DFT results

At the r2SCAN+rVV10 with HSE06 band edges level, a Ba₂SnO₄(001)/Ag₃PO₄(100) junction shows a valence band lineup (Ba₂SnO₄ measured from Ag₃PO₄) of -0.48 eV and a conduction band lineup (Ba₂SnO₄ measured from Ag₃PO₄) of 2.17 eV.
According to r2SCAN+rVV10, Ta₅N₆(10-10) grown on K(100) has a W_sep of 1.39 J m-2, a shortest interatomic distance across the interface of 2.62 angstrom and a contact potential difference Φ(Ta₅N₆) − Φ(K) of 2.04 eV.